Computed values

* OH-terminated α-cristobalite SiO2(101) with 4.9 single Si-OH groups per nm², band of the free O-H stretch of hydrogen-bonded OH2 bonded to Mg (one mode per cell) at the reacting site before the step Mg-O-H* + Hf(NMe2)4 → Mg-O-Hf(NMe2)3* + HNMe2 (earlier: MgCp2 binds at O-H and loses Cp as CpH, then H2O replaces the grafted group's Cp with OH, releasing CpH), computational cell 1.6 nm² in area: DFT (PBEsol) (remark: such values missed their lab check in r2SCAN+rVV10; other bonds also changed, which the equation doesn't show) harmonic frequency 3741 cm⁻¹